First-principles data

organosilica glass (SiCOH) with equimolar CH3 and Si (model composition Si₂₂C₂₂O₃₃H₆₆), one He atom, at one cell's bottleneck, centred 1.33 Å from the nearest atom of the undisturbed glass, closest contact He to H 2.20 Å, at the transition state / r2SCAN+rVV10 (remark: the glass is a bond-switching model) / maximum guest harmonic frequency in the frozen-host approximation 360 cm^-1 / 2nd highest harmonic eigenfrequency of the guest with the glass immobilised 170 cm^-1
amorphous SiO2 of ordinary density, built by bond switching, one H2O molecule, at one cell's lowest site, centred 2.67 Å from the nearest atom of the undisturbed glass, closest contact H to O 1.87 Å, at rest / r2SCAN+rVV10 (remark: the glass is a bond-switching model) / 7th highest harmonic frequency of the guest (host atoms fixed) 230 cm^-1 / 8th highest harmonic frequency of the guest (host atoms fixed) 150 cm^-1 / 9th highest harmonic frequency of the guest (host atoms fixed) 100 cm^-1
hydrogen-free silicon oxycarbide glass with 9 atomic percent carbon (simulated as Si₄₂C₁₀O₆₄), one HF molecule, at one cell's bottleneck, in a ring of 8 Si, 2 C and 6 O atoms, centred 1.92 Å from the nearest atom of the undisturbed glass, closest contact H to O 1.54 Å, at the transition state / r2SCAN+rVV10 (remark: the glass is a bond-switching model; for the intact gas, which may also react with the glass) / maximum guest harmonic frequency in the frozen-host approximation 3190 cm^-1 / 2nd highest harmonic eigenfrequency of the guest with the glass immobilised 860 cm^-1 / 3rd highest harmonic normal-mode frequency of the gas species with the glass network fixed 690 cm^-1 / 4th highest harmonic frequency of the guest (host atoms fixed) 450 cm^-1 / 5th highest harmonic frequency of the guest (host atoms fixed) 360 cm^-1
BPSG with an atomic ratio B:P:Si = 3:2:14 (modeled as Si₂₈B₆P₄O₇₅), one CO2 molecule, at one cell's lowest site, centred 2.88 Å from the nearest atom of the undisturbed glass, closest contact O to B 2.71 Å, at rest / r2SCAN+rVV10 (remark: the glass is a bond-switching model) / 7th highest harmonic frequency of the guest (host atoms fixed) 100 cm^-1 / 8th highest harmonic frequency of the guest (host atoms fixed) 70 cm^-1 / 9th highest harmonic frequency of the guest (host atoms fixed) 60 cm^-1
organosilicate glass (SiCOH) with CH2 as a quarter of its bridges (modelled as Si32C16O48H32), one He atom, at one cell's bottleneck, centred 1.88 Å from the nearest atom of the undisturbed glass, closest contact He to H 2.03 Å, at the transition state / r2SCAN+rVV10 (remark: the glass is a bond-switching model) / maximum guest harmonic frequency in the frozen-host approximation 310 cm^-1 / 2nd highest harmonic eigenfrequency of the guest with the glass immobilised 120 cm^-1
Si₃₆O₇₅H₆ model of amorphous SiO₂ with a 1:6 OH-to-Si ratio, one H2O molecule, at one cell's bottleneck, in a ring of 7 Si and 7 O atoms, centred 2.04 Å from the nearest atom of the undisturbed glass, closest contact H to O 1.97 Å, at the transition state / r2SCAN+rVV10 (remark: the glass is a bond-switching model) / 7th highest harmonic frequency of the guest (host atoms fixed) 290 cm^-1 / 8th highest harmonic frequency of the guest (host atoms fixed) 180 cm^-1
a-SiOCN containing 11 at.% H (Si₄₀O₄₀N₁₈C₁₀H₁₄ cell), one Ar atom, at one cell's bottleneck, in a ring of 8 Si, 1 C, 2 N and 5 O atoms, centred 2.12 Å from the nearest atom of the undisturbed glass, closest contact Ar to H 2.34 Å, at the transition state / r2SCAN+rVV10 (remark: the glass is a bond-switching model) / maximum guest harmonic frequency in the frozen-host approximation 180 cm^-1 / 2nd highest harmonic eigenfrequency of the guest with the glass immobilised 160 cm^-1
P-doped amorphous SiO2 (PSG) with eight Si atoms for every P atom (simulation cell Si₃₂P₄O₇₄), one NO molecule, at one cell's lowest site, centred 2.73 Å from the nearest atom of the undisturbed glass, closest contact N to O 2.63 Å, at rest / r2SCAN+rVV10 (remark: the glass is a bond-switching model; the search can miss sites where the gas takes an electron or reacts) / maximum guest harmonic frequency in the frozen-host approximation 1980 cm^-1 / 2nd highest harmonic eigenfrequency of the guest with the glass immobilised 190 cm^-1 / 3rd highest harmonic normal-mode frequency of the gas species with the glass network fixed 130 cm^-1 / 4th highest harmonic frequency of the guest (host atoms fixed) 120 cm^-1 / 5th highest harmonic frequency of the guest (host atoms fixed) 90 cm^-1 / 6th highest harmonic frequency of the guest (host atoms fixed) 60 cm^-1
glassy HfO₂, one H2 molecule, at one cell's bottleneck, in a ring of 4 Hf and 4 O atoms, centred 1.61 Å from the nearest atom of the undisturbed glass, closest contact H to O 1.82 Å, at the transition state / r2SCAN+rVV10 (remark: a learned potential made the glass; for the intact gas, which may also react with the glass) / maximum guest harmonic frequency in the frozen-host approximation 4120 cm^-1 / 2nd highest harmonic eigenfrequency of the guest with the glass immobilised 1270 cm^-1 / 3rd highest harmonic normal-mode frequency of the gas species with the glass network fixed 1110 cm^-1 / 4th highest harmonic frequency of the guest (host atoms fixed) 740 cm^-1 / 5th highest harmonic frequency of the guest (host atoms fixed) 710 cm^-1
amorphous Si₅₂N₅₆H₁₆ (a model of Si-rich SiN:H at 13 at.% H concentration), one H2O molecule, at one cell's lowest site, centred 2.38 Å from the nearest atom of the undisturbed glass, closest contact H to N 2.06 Å, at rest / r2SCAN+rVV10 (remark: the glass is a bond-switching model; for the intact gas, which may also react with the glass) / maximum guest harmonic frequency in the frozen-host approximation 3780 cm^-1 / 2nd highest harmonic eigenfrequency of the guest with the glass immobilised 3550 cm^-1 / 3rd highest harmonic normal-mode frequency of the gas species with the glass network fixed 1600 cm^-1 / 4th highest harmonic frequency of the guest (host atoms fixed) 610 cm^-1 / 5th highest harmonic frequency of the guest (host atoms fixed) 340 cm^-1 / 6th highest harmonic frequency of the guest (host atoms fixed) 230 cm^-1
porous organosilicate glass (SiCOH) with a CH3:Si ratio of 2:3 (Si₂₇C₁₈O₄₅H₅₄ model), one NH3 molecule, at one cell's lowest site, centred 2.47 Å from the nearest atom of the undisturbed glass, closest contact H to O 2.39 Å, at rest / r2SCAN+rVV10 (remark: the glass is a bond-switching model) / maximum guest harmonic frequency in the frozen-host approximation 3550 cm^-1 / 2nd highest harmonic eigenfrequency of the guest with the glass immobilised 3540 cm^-1 / 3rd highest harmonic normal-mode frequency of the gas species with the glass network fixed 3430 cm^-1 / 4th highest harmonic frequency of the guest (host atoms fixed) 1650 cm^-1 / 5th highest harmonic frequency of the guest (host atoms fixed) 1650 cm^-1 / 6th highest harmonic frequency of the guest (host atoms fixed) 1090 cm^-1
hydrogenated amorphous silicon nitride (SiN:H) with 20% H (modelled as Si44N62H26), one HF molecule, at one cell's lowest site, centred 2.12 Å from the nearest atom of the undisturbed glass, closest contact H to N 1.61 Å, at rest / r2SCAN+rVV10 (remark: the glass is a bond-switching model; for the intact gas, which may also react with the glass) / maximum guest harmonic frequency in the frozen-host approximation 2720 cm^-1 / 2nd highest harmonic eigenfrequency of the guest with the glass immobilised 980 cm^-1 / 3rd highest harmonic normal-mode frequency of the gas species with the glass network fixed 950 cm^-1 / 4th highest harmonic frequency of the guest (host atoms fixed) 240 cm^-1 / 5th highest harmonic frequency of the guest (host atoms fixed) 140 cm^-1 / 6th highest harmonic frequency of the guest (host atoms fixed) 100 cm^-1
FSG (SiOF) with 7 at.% F (modeled as Si₃₆F₈O₆₈), one HF molecule, at one cell's lowest site, centred 2.51 Å from the nearest atom of the undisturbed glass, closest contact H to F 1.76 Å, at rest / r2SCAN+rVV10 (remark: the glass is a bond-switching model) / maximum guest harmonic frequency in the frozen-host approximation 3840 cm^-1 / 2nd highest harmonic eigenfrequency of the guest with the glass immobilised 520 cm^-1 / 3rd highest harmonic normal-mode frequency of the gas species with the glass network fixed 470 cm^-1 / 4th highest harmonic frequency of the guest (host atoms fixed) 200 cm^-1 / 5th highest harmonic frequency of the guest (host atoms fixed) 110 cm^-1 / 6th highest harmonic frequency of the guest (host atoms fixed) 70 cm^-1
glassy Si₄O₅N₂, one Cl2 molecule, at one cell's lowest site, centred 2.55 Å from the nearest atom of the undisturbed glass, closest contact Cl to O 2.80 Å, at rest / r2SCAN+rVV10 (remark: a learned potential made the glass; for the intact gas, which may also react with the glass) / maximum guest harmonic frequency in the frozen-host approximation 540 cm^-1 / 2nd highest harmonic eigenfrequency of the guest with the glass immobilised 180 cm^-1 / 3rd highest harmonic normal-mode frequency of the gas species with the glass network fixed 160 cm^-1 / 4th highest harmonic frequency of the guest (host atoms fixed) 160 cm^-1 / 5th highest harmonic frequency of the guest (host atoms fixed) 110 cm^-1 / 6th highest harmonic frequency of the guest (host atoms fixed) 70 cm^-1
OSG (SiCOH) with one methyl group per three Si atoms (modeled as Si₃₀C₁₀O₅₅H₃₀), one CH4 molecule, at one cell's bottleneck, centred 1.74 Å from the nearest atom of the undisturbed glass, closest contact H to H 2.02 Å, at the transition state / r2SCAN+rVV10 (remark: the glass is a bond-switching model) / maximum guest harmonic frequency in the frozen-host approximation 3160 cm^-1 / 2nd highest harmonic eigenfrequency of the guest with the glass immobilised 3150 cm^-1 / 3rd highest harmonic normal-mode frequency of the gas species with the glass network fixed 3130 cm^-1 / 4th highest harmonic frequency of the guest (host atoms fixed) 3020 cm^-1 / 5th highest harmonic frequency of the guest (host atoms fixed) 1550 cm^-1 / 6th highest harmonic frequency of the guest (host atoms fixed) 1550 cm^-1
amorphous Si2N2O, one H2O molecule, at one cell's bottleneck, centred 1.94 Å from the nearest atom of the undisturbed glass, closest contact H to O 1.62 Å, at the transition state / r2SCAN+rVV10 (remark: a learned potential made the glass; for the intact gas, which may also react with the glass; the gas reacts beyond the saddle) / 7th highest harmonic frequency of the guest (host atoms fixed) 500 cm^-1 / 8th highest harmonic frequency of the guest (host atoms fixed) 460 cm^-1
hydrogenated amorphous silicon carbide (SiC:H) with 42% H (modelled as Si40C44H60), one CO2 molecule, at one cell's bottleneck, centred 1.73 Å from the nearest atom of the undisturbed glass, closest contact O to H 2.02 Å, at the transition state / r2SCAN+rVV10 (remark: the glass is a bond-switching model; for the intact gas, which may also react with the glass) / 7th highest harmonic frequency of the guest (host atoms fixed) 200 cm^-1 / 8th highest harmonic frequency of the guest (host atoms fixed) 150 cm^-1
amorphous SiBCN with 8% H (modelled as Si28B24N54C8H10), one Kr atom, at one cell's lowest site, centred 2.92 Å from the nearest atom of the undisturbed glass, closest contact Kr to H 2.93 Å, at rest / r2SCAN+rVV10 (remark: the glass is a bond-switching model) / maximum guest harmonic frequency in the frozen-host approximation 30 cm^-1 / 2nd highest harmonic eigenfrequency of the guest with the glass immobilised 30 cm^-1